Computed values

| Crystal | System | Functional | Remark | Result |
|---|---|---|---|---|
| amorphous In-Ga-Zn oxide (In:Ga:Zn = 2:1:3) | Zn atom (bonded to 4 O; 3.04 Å from the defect) at an O vacancy holding one H (charge +1; as H on metal; the missing O was bonded to 2 In and 1 Ga; nearest metals In at 2.1 Å, In at 2.3 Å, Ga at 2.7 Å, Zn at 3.0 Å and Ga at 3.2 Å) | LAK on r2SCAN geometries | such values missed their lab check; a learned potential made the glass; includes a lasting rearrangement of the glass | quadrupole coupling C_Q of ⁶⁷Zn 24.5 MHz |
| a-InZnO (In:Zn = 1:3) | Zn atom (bonded to 4 O; 3.82 Å from the defect) at an O vacancy (charge +2; the missing O was bonded to 1 In and 2 Zn; nearest metals Zn at 2.2 Å, In at 2.2 Å, Zn at 2.2 Å, Zn at 2.5 Å and Zn at 2.8 Å) | DFT-r2SCAN | such values missed their lab check; a learned potential made the glass | quadrupole coupling C_Q of ⁶⁷Zn 15.2 MHz; field-gradient asymmetry η 0.81 |
| amorphous mixed oxide of indium, gallium and zinc in the atomic proportions 1:3:6 | Zn atom (bonded to 4 O; 2.90 Å from the defect) at an O vacancy with one H 2.5 Å away (charge -1; as H on metal; the missing O was bonded to 1 Ga and 2 Zn; the metals nearest to the vacant site are Zn at 1.3 Å, Ga at 1.7 Å, Ga at 2.8 Å, Zn at 2.9 Å and Zn at 3.4 Å) | HSE06 on r2SCAN geometries | such values missed their lab check; a learned potential made the glass; metals trap two of the electrons, and in HSE06 such forms are almost never as stable as charge +1 | quadrupole coupling C_Q of ⁶⁷Zn -20.8 MHz |
| amorphous mixed oxide of indium, gallium and zinc in the atomic proportions 1:1:4 | Zn atom (bonded to 4 O; to 5 O without the defect; 2.56 Å from the defect) at an O vacancy (charge 0; the missing O was bonded to 1 In, 1 Ga and 2 Zn; nearest metals Ga at 1.6 Å, Zn at 1.7 Å, In at 2.1 Å, Zn at 2.6 Å and Ga at 3.3 Å) | DFT-r2SCAN | such values missed their lab check; a learned potential made the glass | quadrupole coupling C_Q of ⁶⁷Zn 27.1 MHz; field-gradient asymmetry η 0.42 |
| amorphous In-Zn oxide (In:Zn = 1:2) | Zn atom (neighbours O at 1.95, 1.97 and 2.04 Å; H at 1.71 Å; nearest metal Zn at 2.89 Å; 1.71 Å from the defect) at an O vacancy holding one H (charge -1; as H on metal; the missing O was bonded to 2 In and 2 Zn; nearest metals Zn at 1.9 Å, In at 2.1 Å, In at 2.3 Å, Zn at 2.7 Å and Zn at 3.2 Å) | HSE06 on r2SCAN geometries | such values missed their lab check; a learned potential made the glass; it may ionize in a larger cell; metals trap two of the electrons, and in HSE06 such forms are almost never as stable as charge +1 | quadrupole coupling C_Q of ⁶⁷Zn 23.8 MHz; field-gradient asymmetry η 0.63 |
| amorphous In-Ga-Zn oxide (In:Ga:Zn = 5:1:6) | Zn atom (bonded to 4 O at 1.88 to 2.02 Å), defect-free, quenched sample 6 | LAK on r2SCAN geometries | such values missed their lab check; a learned potential made the glass | quadrupole coupling C_Q of ⁶⁷Zn 25.0 MHz |
| amorphous Ga-Zn oxide (Ga:Zn = 1:1) | Zn atom (neighbours O at 1.91, 1.95 and 2.04 Å; H at 1.60 Å; nearest metal Zn at 2.69 Å; 1.6 Å from the defect) at interstitial H (charge -1; as H on metal; nearest metals Zn at 1.6 Å, Zn at 1.7 Å, Ga at 2.8 Å, Ga at 3.3 Å and Zn at 3.4 Å) | HSE06 on r2SCAN geometries | such values missed their lab check; a learned potential made the glass; usually not the lowest form at this charge; includes a lasting rearrangement of the glass | quadrupole coupling C_Q of ⁶⁷Zn 26.6 MHz; field-gradient asymmetry η 0.08 |
| a-InZnO (In:Zn = 1:1) | Zn atom (bonded to 4 O at 1.88 to 2.04 Å), non-defective cell, melt-quench realization 7 | r2SCAN with semicore states | such values missed their lab check; a learned potential made the glass | quadrupole coupling C_Q of ⁶⁷Zn -20.5 MHz |
| a-InZnO (In:Zn = 2:1) | Zn atom (bonded to 4 O; 2.02 Å from the defect) at an O vacancy (charge +2; the missing O was bonded to 1 In and 3 Zn; nearest metals Zn at 1.8 Å, Zn at 2.0 Å, In at 2.7 Å, Zn at 2.7 Å and In at 3.3 Å) | HSE06 on r2SCAN geometries | such values missed their lab check; a learned potential made the glass | quadrupole coupling C_Q of ⁶⁷Zn 27.1 MHz |
| amorphous In-Zn oxide (In:Zn = 1:5) | Zn atom (bonded to 4 O; 3.82 Å from the defect) at an O vacancy holding two H (charge +2; as one H on metal and a hydroxyl; the missing O was bonded to 4 Zn; nearest metals Zn at 1.9 Å, Zn at 2.0 Å, Zn at 2.2 Å, Zn at 2.4 Å and Zn at 2.7 Å) | DFT-r2SCAN | such values missed their lab check; a learned potential made the glass | quadrupole coupling C_Q of ⁶⁷Zn 37.3 MHz; field-gradient asymmetry η 0.28 |
| amorphous mixed oxide of indium, gallium and zinc in the atomic proportions 1:2:1 | Zn atom (bonded to 4 O; to 5 O without the defect; 2.64 Å from the defect) at an O vacancy (charge +2; the missing O was bonded to 2 In, 1 Ga and 1 Zn; nearest metals Ga at 2.1 Å, In at 2.3 Å, Zn at 2.6 Å, In at 3.1 Å and Zn at 3.3 Å) | HSE06 on r2SCAN geometries | such values missed their lab check; a learned potential made the glass; the sign means little, as η is near 1 | quadrupole coupling C_Q of ⁶⁷Zn -26.8 MHz |
| a-GaZnO (Ga:Zn = 1:2) | Zn atom (bonded to 4 O; 2.95 Å from the defect) at interstitial H (charge -1; as a hydroxyl; nearest metals Zn at 2.4 Å, Zn at 2.4 Å, Zn at 2.7 Å, Zn at 2.9 Å and Ga at 3.3 Å) | HSE06 on r2SCAN geometries | such values missed their lab check; a learned potential made the glass; metals trap two of the electrons, and in HSE06 such forms are almost never as stable as charge +1; includes a lasting rearrangement of the glass | quadrupole coupling C_Q of ⁶⁷Zn 18.8 MHz |
| amorphous In-Ga-Zn oxide (In:Ga:Zn = 3:1:2) | Zn atom (bonded to 4 O and 1 H; to 4 O without the defect; 1.84 Å from the defect) at an O vacancy holding one H (charge -1; as H on metal; the missing O was bonded to 1 In and 2 Zn; nearest metals Zn at 1.8 Å, Zn at 2.0 Å, In at 2.1 Å, In at 3.3 Å and Ga at 3.4 Å) | HSE06 on r2SCAN geometries | such values missed their lab check; a learned potential made the glass; it may ionize in a larger cell; metals trap two of the electrons, and in HSE06 such forms are almost never as stable as charge +1 | quadrupole coupling C_Q of ⁶⁷Zn -17.9 MHz |
| amorphous Ga-Zn oxide (Ga:Zn = 2:1) | Zn atom (bonded to 4 O; 2.63 Å from the defect) at interstitial H (charge -1; as H on metal; nearest metals Ga at 1.6 Å, Ga at 2.5 Å, Zn at 2.6 Å, Ga at 2.9 Å and Ga at 3.1 Å) | LAK on r2SCAN geometries | such values missed their lab check; a learned potential made the glass; usually not the lowest form at this charge | quadrupole coupling C_Q of ⁶⁷Zn 11.6 MHz |
| amorphous mixed oxide of indium, gallium and zinc in the atomic proportions 4:2:3 | Zn atom (bonded to 4 O; to 5 O without the defect; 2.31 Å from the defect) at an O vacancy (charge +2; the missing O was bonded to 2 In, 1 Ga and 1 Zn; nearest metals In at 2.1 Å, Zn at 2.3 Å, Ga at 2.5 Å, In at 2.7 Å and In at 3.4 Å) | DFT-r2SCAN | such values missed their lab check; a learned potential made the glass | quadrupole coupling C_Q of ⁶⁷Zn 31.0 MHz; field-gradient asymmetry η 0.32 |
| a-InGaZnO$_4$ | Zn atom (bonded to 4 O; 3.92 Å from the defect) at an O vacancy holding one H (charge -1; as H on metal; the missing O was bonded to 3 In and 1 Zn; nearest metals In at 1.7 Å, Zn at 1.7 Å, In at 2.1 Å, In at 2.5 Å and Ga at 3.6 Å) | DFT-r2SCAN | such values missed their lab check; a learned potential made the glass; it may ionize in a larger cell; metals trap two of the electrons, and in HSE06 such forms are almost never as stable as charge +1 | quadrupole coupling C_Q of ⁶⁷Zn 19.4 MHz; field-gradient asymmetry η 0.80 |
| amorphous In-Ga-Zn oxide (In:Ga:Zn = 3:2:1) | Zn atom (bonded to 4 O; 3.53 Å from the defect) at interstitial H (charge -1; as a hydroxyl; nearest metals Ga at 2.3 Å, In at 2.5 Å, Ga at 2.5 Å, In at 2.6 Å and In at 2.9 Å) | DFT-r2SCAN | such values missed their lab check; a learned potential made the glass; metals trap two of the electrons, and in HSE06 such forms are almost never as stable as charge +1; includes a lasting rearrangement of the glass | quadrupole coupling C_Q of ⁶⁷Zn -23.2 MHz; field-gradient asymmetry η 0.47 |
| a-InZnO (In:Zn = 5:1) | Zn atom (bonded to 4 O at 1.94 to 2.05 Å), non-defective cell, melt-quench realization 6 | LAK on r2SCAN geometries | such values missed their lab check; a learned potential made the glass | quadrupole coupling C_Q of ⁶⁷Zn -21.1 MHz |
| amorphous mixed oxide of indium, gallium and zinc in the atomic proportions 1:3:2 | Zn atom (bonded to 4 O; 3.83 Å from the defect) at an O vacancy holding two H (charge 0; as two H on metals; the missing O was bonded to 1 Ga and 3 Zn; nearest metals Zn at 1.7 Å, Zn at 2.0 Å, Ga at 2.3 Å, Zn at 2.9 Å and Ga at 3.2 Å) | HSE06 on r2SCAN geometries | such values missed their lab check; a learned potential made the glass | quadrupole coupling C_Q of ⁶⁷Zn -15.9 MHz |
| a-GaZnO (Ga:Zn = 1:5) | Zn atom (bonded to 4 O; 3.16 Å from the defect) at an O vacancy (charge 0; the missing O was bonded to 4 Zn; nearest metals Zn at 1.6 Å, Zn at 1.7 Å, Zn at 1.9 Å, Zn at 2.4 Å and Zn at 3.1 Å) | HSE06 on r2SCAN geometries | such values missed their lab check; a learned potential made the glass; the sign means little, as η is near 1 | quadrupole coupling C_Q of ⁶⁷Zn -17.7 MHz |
| amorphous mixed oxide of indium, gallium and zinc in the atomic proportions 3:1:1 | Zn atom (bonded to 4 O; to 3 O without the defect; 3.65 Å from the defect) at an O vacancy (charge +2; the missing O was bonded to 3 In and 1 Zn; nearest metals In at 2.5 Å, In at 2.6 Å, Zn at 2.7 Å, In at 2.9 Å and In at 3.4 Å) | DFT-r2SCAN | such values missed their lab check; a learned potential made the glass | quadrupole coupling C_Q of ⁶⁷Zn -24.8 MHz; field-gradient asymmetry η 0.84 |
| amorphous mixed oxide of indium, gallium and zinc in the atomic proportions 5:1:3 | Zn atom (bonded to 4 O; 3.25 Å from the defect) at interstitial H (charge +1; as a hydroxyl; nearest metals Zn at 2.6 Å, In at 2.6 Å, In at 2.7 Å, In at 2.7 Å and In at 2.8 Å) | DFT-r2SCAN | such values missed their lab check; a learned potential made the glass | quadrupole coupling C_Q of ⁶⁷Zn -17.8 MHz; field-gradient asymmetry η 0.35 |
| amorphous mixed oxide of indium, gallium and zinc in the atomic proportions 4:1:1 | Zn atom (bonded to 4 O; 2.96 Å from the defect) at an O vacancy (charge +2; the missing O was bonded to 2 In and 1 Ga; nearest metals Ga at 2.2 Å, In at 2.3 Å, In at 2.4 Å, Zn at 3.0 Å and In at 3.0 Å) | HSE06 on r2SCAN geometries | such values missed their lab check; a learned potential made the glass; includes a lasting rearrangement of the glass | quadrupole coupling C_Q of ⁶⁷Zn 28.5 MHz |
| amorphous mixed oxide of indium, gallium and zinc in the atomic proportions 2:1:2 | Zn atom (bonded to 5 O; 2.84 Å from the defect) at an O vacancy (charge 0; the missing O was bonded to 2 Ga and 1 Zn; nearest metals Ga at 1.3 Å, Zn at 1.9 Å, Ga at 2.7 Å, Zn at 2.8 Å and In at 3.4 Å) | HSE06 on r2SCAN geometries | such values missed their lab check; a learned potential made the glass; includes a lasting rearrangement of the glass | quadrupole coupling C_Q of ⁶⁷Zn 23.5 MHz |